Calculated properties

## InTe (I4/mcm)
DFT-PBEsol results
formation energy per atom: -0.2 eV/atom
experiment: formation enthalpy -17.2 kcal/mol (298 K)